DFT results

Compound	Symmetry	Case	Method	Remark	Result
NbCoNiAl	F-43m	(110) surface, 4.2 Å film	PBEsol+SOC	doubtful: it includes the strain energy of another functional's geometry	surface energy 2.18 J/m²
YSc<sub>2</sub>N<sub>3</sub> (yttrium scandium nitride)	P2<sub>1</sub>/m, #11	-	PBEsol	-	formation energy -1.95 eV per atom
CdInAsS	R3m	(11-20) surface, 6.3 Å film	PBEsol	-	theoretical smallest direct gap 1.194 eV
Cs<sub>2</sub>GeBr<sub>4</sub>ClI	I4mm, #107	-	AM05	-	theoretical band gap 0.58 eV
CaBe<sub>2</sub>P<sub>2</sub> (calcium beryllium phosphide)	P-3m1, #164	(10-11)-oriented surface, 8.7 Å thick layer	HSE06	-	ionization energy 4.23 eV
Ga<sub>7</sub>P<sub>2</sub>As<sub>2</sub>Sb<sub>3</sub>	P1, #1	Cd<sub>Ga</sub> defect (next to 4 Sb), on 1 of 14 sublattice sites	r2SCAN	-	lattice constant a 4.066 Å; lattice constant b 5.819 Å; lattice constant c 15.01 Å; mean distance from the doped site to its 4 nearest neighbours 2.730 Å; change in volume per atom 0.891 %
Ga4AsSb3	P-4m2	neutral Sb-on-Ga antisite (next to 2 As and 2 Sb), 32-atom cell, from the pure elements	HSE06	doubtful: it includes the strain energy of another functional's geometry	formation energy 2.27 eV
Hf2ZrAgN	P2/m	-	r2SCAN	-	density of states within about 0.4 eV of the Fermi level 0.486 states/eV per atom
TiW2Al9	Fmmm	-	EAM (force field)	-	shear modulus (Hill average) 27.19 GPa; Young's modulus (Hill average) 74.68 GPa; highest zone-centre vibration of the computed cell 296.1 cm⁻¹; energy of mixing from TiAl3 and WAl3 in the I4/mmm structure -17.22 meV/atom; Poisson's ratio (Hill average) 0.373; longitudinal speed of sound in a polycrystal 4.974 km/s
ordered W<sub>0.5</sub>Mo<sub>0.5</sub>S<sub>1.5</sub>Se<sub>0.5</sub>	Cm, #8	free-standing 2D crystal, 2-layer slab	r²SCAN+D3(BJ)	doubtful	electron affinity 4.77 eV
MgY3Sc3Se8	R-3m	neutral C interstitial, 30-atom cell	HSE06	-	density of states within about 0.4 eV of the Fermi level 0.243 states/eV per atom
BaWO<sub>4</sub> (barium tungstate)	C2/c, #15	Zn<sub>W</sub> defect, on 1 of 4 sublattice sites	HSE06	-	theoretical widest gap near the Fermi level 2.840 eV; theoretical gap between filled and empty levels 2.840 eV; net spin moment of the cell 4 μB; largest spin moment on one atom 0.843 μB
Mo<sub>3</sub>PtSeS<sub>3</sub>Te<sub>4</sub>	R3m, #160	-	HSE06	-	theoretical band gap 0.00 eV
intermetallic CoPd<sub>4</sub>Ni<sub>3</sub>	P3m1, #156	-	PET-OMat-S (machine-learned potential)	-	formation energy 0.08 eV per atom
CaPdIn2	Cmcm	(001) surface, 11.6 Å film	r²SCAN+SOC	-	density of states within about 0.2 eV of the Fermi level 0.514 states/eV per atom
BaCuAlSi<sub>2</sub> (barium copper aluminum silicide)	I-4m2, #119	(100)-oriented surface, 4.3 Å thick layer	optB86b-vdW	-	density of states within about 0.2 eV of the Fermi level 0.525 states/eV per atom
ordered In<sub>0.6</sub>Ga<sub>0.4</sub>As(100) surface	C2, #5	18.7 Å thick layer	mBEEF	-	electron affinity 3.81 eV
intermetallic PdAgSn<sub>2</sub>	P-3m1, #164	-	PBEsol	-	density of states within about 0.2 eV of the Fermi level 0.344 states/eV per atom; mean Fermi velocity 9.999 10⁵ m/s; shear modulus (Hill average) 23.97 GPa; Young's modulus (Hill average) 66.22 GPa; elastic constant C11 112.3 GPa; elastic constant C12 92.83 GPa
intermetallic Pd<sub>2</sub>Cu<sub>2</sub>Sn(100) surface	C2/m, #12	12.6 Å thick layer	HSE06	-	theoretical band gap 0.00 eV
YPdAs (yttrium palladium arsenide)	Pnma, #62	(100)-oriented surface, 3.5 Å thick layer	HISS+SOC	-	theoretical band gap 0.47 eV
ordered W<sub>0.25</sub>Mo<sub>0.75</sub>S<sub>0.5</sub>Te<sub>1.5</sub>	Cm, #8	neutral V<sub>Te</sub> defect (site 1 of 6), 24-atom supercell	rVV10	doubtful	net spin moment of the cell 0.222 μB; largest spin moment on one atom 0.102 μB
MgAuZn2	I4/mmm	-	PBEsol	-	bulk modulus 96 GPa
YAgOSe(11-20) surface	R-3m, #166	5.9 Å thick layer	HISS	doubtful: the cells may differ in a second way, such as a distortion that only some of them made, so their differences needn't come from the stated change	theoretical band gap 2.66 eV
intermetallic Mg<sub>3</sub>Y<sub>3</sub>Cu<sub>2</sub>Zn	P31m, #157	-	sX-LDA	-	density of states within about 0.4 eV of the Fermi level 0.736 states/eV per atom
intermetallic FeCo<sub>4</sub>Ni(11-20) surface	P3m1, #156	6.1 Å thick layer	PET-OMat-S (machine-learned potential)	-	surface energy 2.50 J/m²
Ti2In2N	R-3m	-	r²SCAN+D3(BJ)-ATM	-	density of states within about 0.4 eV of the Fermi level 0.509 states/eV per atom
Pb3Sn3SeTe5	P2/m	(110) surface, 11.6 Å film	LDA	-	electron affinity 4.38 eV
Sc2Ru6B	Fm-3m	-	r2SCAN	-	lattice constant a 7.997 Å; density 9.184 g/cm³; mean distance to the nearest neighbour 2.269 Å; mean distance from Sc to its 12 nearest neighbours 2.829 Å
Ca<sub>3</sub>CuRhO<sub>6</sub> (calcium copper rhodium oxide)	C2/c, #15	neutral Rh<sub>Ca</sub> defect (site 2 of 2), 44 atoms per supercell, pure elements as reference	PBEsol	-	formation energy 6.31 eV
Mg2HgS3	Fdd2	-	HSE06	-	lattice constant a 8.115 Å; lattice constant b 24.34 Å; lattice constant c 11.51 Å; density 4.037 g/cm³; mean distance to the nearest neighbour 2.467 Å; shortest distance between two atoms 2.446 Å
Y2Hf3Zn2	R3m	Al substituting for Zn (next to 4 Hf, 4 Y and 3 Zn), 1 in 8	HSE06	-	density of states within about 0.4 eV of the Fermi level 0.541 states/eV per atom
YBO<sub>2</sub>Se(100) surface	Cmc2<sub>1</sub>, #36	8.4 Å thick layer	vdW-DF	doubtful: it includes the strain energy of another functional's geometry	surface energy 0.49 J/m²